Simulation summary

When Mg2Zn3CdO6 in Cm is calculated with DFT-PBEsol, the conduction-band effective mass is 0.21 m₀.
When ordered Hf0.5Zr0.5SiO4 in No. 119 is calculated with PBEsol0 (remark: doubtful: it includes the strain energy of another functional's geometry), the enthalpy of mixing ΔH_mix from the I41/amd end members HfSiO4 and ZrSiO4 is 0.503 meV atom⁻¹.
We ran DFT-PBEsol on the TiNiGe2 (100) surface in No. 31 (t_film = 9.7 Å) and found that its mean NN distance is 2.455 Å, its film thickness (nucleus to nucleus) is 8.154 Å and its minimum distance between any two atoms is 2.338 Å.
When a Zr-for-Hf substitution (Zr_Hf) in HfVSi in No. 129 (12.5% Zr doping) is calculated with DFT (LDA), the DOS near EF (about ±0.4 eV) is 0.497 states/eV per atom.
We ran DFT-PBEsol on FeSi-type RuSi in No. 198 and found that its average volume per atom is 12.9 Å³/atom.
We ran PBE+D3(BJ) on the ordered Mg0.25Zn0.75O (010) surface in No. 38 (t_film = 3.9 Å) (remark: doubtful: it includes the strain energy of another functional's geometry) and found that its surface formation energy is 3.17 J/m².
When Nb2Ti2CN3 in No. 139 is calculated with MACE-MPA-0 (machine-learned potential), the transverse sound velocity vt of the polycrystalline aggregate is 4.697 km s⁻¹ and the Debye temperature from elastic wave velocities is 716.1 K.
We ran optB86b-vdW on a sheet of GeSe2 in P-3m1 (2 layers) and found that its DOS near EF (about ±0.2 eV) is 0.276 states/eV per atom.
When an ultrathin sheet of β-InSe (3-layer slab) is calculated with r²SCAN+D3(BJ)-ATM, the IP is 5.79 eV.
We ran DFT-PBEsol on the Al3N2As (11-20) surface in No. 156 (t_film = 4.9 Å) and found that its electron affinity (EA) is 4.26 eV.
We ran MACE-MPA-0 (machine-learned potential) on ordered In0.2Al0.8P0.5Sb0.2As0.3 in No. 8 and found that its E_f is -0.40 eV/atom.
When ordered W0.5Mo0.5N in No. 58 is calculated with DFT-PBEsol, the DOS near EF (about ±0.2 eV) is 0.441 states/eV per atom.
When an ultrathin sheet of ordered BiSbS1.5Te1.5 in No. 8 (thickness 1 layer) is calculated with PBE+D3(BJ), the calculated min. direct gap is 1.149 eV.
We ran DFT (LDA) on the LaAgAl3 (100) surface in No. 107 (t_film = 10.9 Å) and found that its DOS near EF (about ±0.2 eV) is 0.528 states/eV per atom.
When a Sn-for-Sb substitution (Sn_Sb) in TiCoSb in No. 160 (at a (111) biaxial strain of -2% (ordered structure's axes), site fraction 1/8) is calculated with mBJ, the calculated width of the largest electronic gap close to EF is 0.925 eV and the calculated highest occupied to lowest unoccupied eigenvalue gap is 0.000 eV.
We ran LAK on a (110)-oriented slab of GaN (with a thickness of about 8 Å) and found that its electron affinity (EA) is 4.13 eV.